Computed values

Compound; Symmetry; Case; Functional; Remark; Result
bare Cu(111); -; "band of the C-H stretch of CH3 bonded to N (mixed with the symmetric C-H stretch of CH3 bonded to Si; 2 modes per cell) at the reacting site after the step SiMe3(NMe2) → SiMe3* + NMe2*, 0.9 nm² cell"; rev-vdW-DF2; "not checked against measurements; the product may have lower forms"; infrared intensity (per cell, field normal to the surface) 44 km/mol
gaseous HfCl3(OCH2CF3); -; name: trichloro(2,2,2-trifluoroethoxo)hafnium; binary-encounter-Bethe (BEB) theory on G0W0 levels//ωB97X-D3(BJ); not checked against measurements; "total electron-impact ionization cross section at 12 eV 0.0181 Å²; total electron-impact ionization cross section at 15 eV 2.01 Å²; total electron-impact ionization cross section at 20 eV 6.54 Å²; total electron-impact ionization cross section at 30 eV 13.6 Å²; total electron-impact ionization cross section at 50 eV 20.0 Å²; total electron-impact ionization cross section at 70 eV 21.9 Å²"
(110) surface of silicon with every outermost atom terminated by a single hydrogen atom; -; etch step (*Si)(*SiH)2Si• + SF4(g) → (*Si)(*SiH)2SiF + SF3(g) (the dangling bond taking F from SF4), computational cell spanning 1.25 nm² in the surface plane; HSE06-D3(BJ)//r2SCAN+rVV10 with a CCSD(T) cluster correction; "this method missed its lab check on barriers; semilocal DFT tends to lower or remove radicals' barriers"; "activation barrier (from the adsorbed state) 0.51 eV; transition-state energy (relative to the separated reactants) 0.38 eV; overall barrier (largest rise from any state to a later one, desorption included) 0.51 eV"
amorphous Ga-Zn oxide (Ga:Zn = 1:2); -; "Zn atom (with a share of the trapped electrons; neighbours O at 1.98, 2.04 and 2.14 Å; nearest metal Ga at 2.43 Å; 1.54 Å from the defect) at an O vacancy holding one H (charge -1; as H on metal; the missing O was bonded to 1 Ga and 2 Zn; nearest metals Zn at 1.5 Å, Ga at 1.6 Å, Zn at 1.9 Å, Ga at 3.2 Å and Zn at 3.2 Å)"; HSE06 on r2SCAN geometries; "such values missed their lab check; a learned potential made the glass; metals trap two of the electrons, and in HSE06 such forms are almost never as stable as charge +1"; "quadrupole coupling C_Q of ⁶⁷Zn 25.6 MHz; field-gradient asymmetry η 0.39"
the reaction HCOOH* → COOH* + H* on Ru(10-15) precovered with 1.2 dmpd per nm²; -; 1.69 nm² cell, dmpd: 2,4-dimethylpentadienyl; harmonic transition-state theory on optB88-vdW//rev-vdW-DF2; "the same calculation in rev-vdW-DF2 missed its lab check on clean surfaces' barriers; any barrier to entering the layer is left out"; log10 of the reaction probability per collision from the gas (300 °C, if the layer doesn't block it) 0.0
hydroxylated α-Al2O3(0001) surface with 15.3 bridging OH groups per nm²; -; "O atom (in Cl2OV; bonded to V; accepting an H bond from O) of the adsorbed product of the step O-H* + VOCl3 → O-VOCl2* + HCl, adsorbate coverage of 0.73 per nm²"; r2SCAN ΔSCF on r2SCAN+rVV10 geometries; "not checked against measurements; the product may have lower forms"; initial-state part of the O 1s shift (relative to O bonded to V in gaseous VOCl3) -2.27 eV
fluorinated monoclinic ZrO2(001), with 7.5 bridging F per nm²; -; etch step HCl(g) → Cl (on 1 Zr) + H (on 1 O) (HCl splitting its H-Cl bond, starting over Zr and O), computational cell spanning 1.07 nm² in the surface plane; HSE06-D3(BJ)//r2SCAN+rVV10; -; "computed gap of the thin slab with its surface states (before the step) 5.55 eV; highest occupied level of the slab (before the step, relative to vacuum) -8.92 eV; lowest unoccupied level of the slab (before the step, relative to vacuum) -3.36 eV; computed gap of the thin slab with its surface states (with the products adsorbed) 4.81 eV"
fluorinated monoclinic HfO2(001), with 7.6 bridging F per nm²; -; recoil ejection of Hf from the surface, kick 50° from the outward normal at a random open azimuth to the Hf atom, which has 4 Hf-O and 2 Hf-F bonds to the surface and lies 1.13 Å below the highest atom, 1.06 nm² cell at 0 K, one trajectory after a recoil of 36.23 eV, the departing fragment being the kicked atoms with any ligands that hung on them, less any that have broken away; r2SCAN molecular dynamics; may be off, as the trajectory didn't conserve energy well; "force pulling the departing fragment back (at 117.59 fs) 6.68 eV/Å; force pulling the departing fragment back (at 152.63 fs) 4.34 eV/Å; force pulling the departing fragment back (at 193.41 fs) -0.10 eV/Å"
amorphous In-Zn oxide (In:Zn = 1:3); -; O atom (neighbours Zn at 1.93 Å (which has 4 O), Zn at 1.94 Å (4 O), Zn at 1.94 Å (4 O), In at 2.26 Å (6 O)), defect-free, quenched sample 5, 1 eV broadening, energy scale calibrated to ZnO's measured peak; r2SCAN with half a core hole; "not checked against measurements; a learned potential made the glass"; "peak cross-section of the O K-edge absorption (1st of 3 peaks) 0.79 Mb; peak cross-section of the O K-edge absorption (2nd of 3 peaks) 1.07 Mb; peak cross-section of the O K-edge absorption (3rd of 3 peaks) 0.67 Mb"
a-TiSi2O6; -; one Ne atom, most stable location in one simulation box, center-to-nearest-atom distance in undisturbed glass: 2.75 Å, shortest contact: Ne···O 2.86 Å; PBE0-D3(BJ) on r2SCAN+rVV10 geometries; "not checked against measurements; a learned potential made the glass; bonds of the glass change; counted from a lower form of the glass"; solution energy (from the free gas, negative if bound) -0.05 eV
the reaction Ni(tmeda)* → Ni* + tmeda* on Al-terminated Ni2Al3(10-11); -; tmeda: tetramethylethylenediamine; r2SCAN+rVV10//rev-vdW-DF2; "the same calculation in rev-vdW-DF2 missed its lab check; the surface itself rearranges"; activation barrier from the adsorbed reactant 1.50 eV
alpha-quartz SiO2; P3221; F on O's site next to Zr on Si's site, charge 0, spin 1/2, about C1 symmetry, nucleus: Si with 4 O at 1.61 to 1.62 Å, 4.83 Å from the atom with the most spin; r2SCAN on HSE06 geometries; "this charge is never the stable one; the isotropic part lacks core polarization"; "isotropic ²⁹Si hyperfine coupling a -41.6 MHz; axial ²⁹Si hyperfine coupling b (A∥ = a + 2b) -2.02 MHz"
vapor-phase ligand metathesis of NbF5 with GeH4 giving NbHF4 and GeH3F; -; -; PBE0-D3(BJ)//ωB97X-D3(BJ); not checked against measurements; reaction enthalpy at 298 K 108.5 kJ/mol
reaction Al(C2H5)2(hfac)* → Al(C2H5)2* + hfac* on Al/Cu-terminated η2-CuAl(001) (axes b < c < a); -; hfac: hexafluoroacetylacetonate; RPBE//rev-vdW-DF2; this method puts whole depositions too far uphill; reaction energy (each species adsorbed separately) 0.44 eV
solid Mn(hfac)2(C3H6O)2 (C3H6O has SMILES CC(C)=O); -; molecular crystal, space group Cc, an ordered model of a disordered crystal; rev-vdW-DF2; -; "mean Mn-O bond length 2.146 Å; shortest intermolecular F-F contact 2.65 Å; shortest intermolecular O-H contact 2.52 Å; shortest intermolecular F-H contact 2.51 Å; shortest intermolecular Mn-F contact 4.25 Å"
GaN; P63mc; interstitial Li at the threading edge (a-type) dislocation, Burgers vector 1/3⟨11-20⟩, line along [0001], glide plane (1-100), core structure: 8 ring, one defect per 10.4 Å of line; HSE06 on r2SCAN geometries; "the same calculation in r2SCAN missed its lab check in Si; the clean core has a lower form, which was corrected for; the core shifts or is rebuilt, so it depends on the defects' spacing"; binding energy to the dislocation (positive if they attract, charge +1) 2.18 eV